{"compound": "non-centrosymmetric orthorhombic Pca21 ZrO₂ co-substituted with N on 1.56% of the anion positions and Cl on 1.56% of the anion positions", "system": "stress: 0, cell: Zr₃₂O₆₂NCl, polarization switching: homogeneous, path: via tetragonal", "method": "r2SCAN+rVV10", "mean travel of the anions relative to the cations [Å]": 0.584, "effective charge of an anion over its travel [e]": -1.92}
{"compound": "reactant adduct in the vapor-phase protolysis step RhF₆ + H₂O₂ → Rh(OOH)F₅ + HF", "system": "spin-3/2 state", "method": "ωB97X-D3(BJ)", "entropy at 298 K and 1 bar relative to the separated reactants [J/(mol K)]": -138.8, "F-H distance (additional bond between the two reactants) [Å]": 1.29, "F-H Mayer bond order (additional bond between the two reactants)": 0.32, "total Hirshfeld charge on the first reactant's atoms [e]": -0.35, "net spin population on the first reactant's atoms": 2.00}
{"compound": "baddeleyite (zirconia)", "system": "tantalum-lanthanum pair (Ta_Zr–La_Zr), charge -1, spin 1/2, about C1 symmetry, nucleus: O with 1 Zr at 2.02 Å, 1 Ta at 2.03 Å and 1 La at 2.41 Å, 2.03 Å from the atom with the most spin", "method": "PBEsol on HSE06 geometries", "isotropic ¹⁷O hyperfine coupling a [MHz]": 4.75, "axial ¹⁷O hyperfine coupling b (A∥ = a + 2b) [MHz]": -1.76, "quadrupole coupling eQVzz/h of ¹⁷O [MHz]": -1.69, "net spin on the atom (in its Voronoi cell) [electrons]": 0.030}
{"compound": "gallium zinc oxide (amorphous, 2 Ga per 1 Zn)", "system": "O atom (bonded to 3 Ga at 1.81 to 2.07 Å), quenched, defect-free, sample ID 8", "method": "LAK on r2SCAN geometries", "remark": "such values missed their lab check; a learned potential made the glass; the sign means little, as η is near 1", "quadrupole coupling C_Q of ¹⁷O [MHz]": -5.15}
{"compound": "rutile tin dioxide", "space_group": "P4₂/mnm, #136", "system": "substitutional phosphorus impurity at the oxygen site, P relaxed into a vacancy–P_i-like complex with q = +3, phonon–electron scattering omitted, directional avg.", "method": "HSE06 (partly with r2SCAN force constants) + T-matrix and Boltzmann transport", "remark": "the same calculation in r2SCAN missed its lab check on dopants that give free carriers; the defect's scattering is probably a little low", "lattice thermal conductivity at 300 K (1e17 defects/cm³) [W/(m K)]": 47.6, "lattice thermal conductivity at 300 K (1e18 defects/cm³) [W/(m K)]": 46.7, "lattice thermal conductivity at 300 K (1e19 defects/cm³) [W/(m K)]": 39.8, "lattice thermal conductivity at 300 K (1e20 defects/cm³) [W/(m K)]": 21.0, "lattice thermal conductivity at 300 K (1e21 defects/cm³) [W/(m K)]": 7.24}
{"compound": "transition state of the gas-phase reaction Ru(dmpd)2 + C6H5OH → Ru(OC6H5)(dmpd) + Hdmpd", "system": "singlet path; second reactant: a molecular model of a phenolic hydroxyl; surface modeled: an oxidised carbon mask, or a resist; Hdmpd: 2,4-dimethyl-1,3-pentadiene, dmpd: 2,4-dimethylpentadienyl", "method": "ωB97X-D3(BJ)", "H-C distance (forming bond) [Å]": 1.37, "H-C Mayer bond order (forming bond)": 0.55}
{"compound": "W₂N (ditungsten nitride)", "space_group": "I4₁/amd, #141", "system": "silicon at an interstitial site", "method": "RPBE on r2SCAN geometries", "remark": "not checked against measurements; the host's order may not be its lowest; a lower, disordered structure isn't counted", "solution energy (against bulk Si) [eV]": 3.94}
{"compound": "anatase titanium dioxide", "system": "substitutional chromium impurity at the titanium site, charge 0, spin 1, about C2v symmetry, nucleus: Ti with 6 O at 1.86 to 2.04 Å, 3.02 Å from the atom with the most spin, mean of 2 alike", "method": "HSE", "net spin on the atom (in its Voronoi cell) [electrons]": 0.009, "net s spin on the atom (in its PAW sphere) [electrons]": 0.002, "net p spin on the atom (in its PAW sphere) [electrons]": 0.002, "net d spin on the atom (in its PAW sphere) [electrons]": 0.008}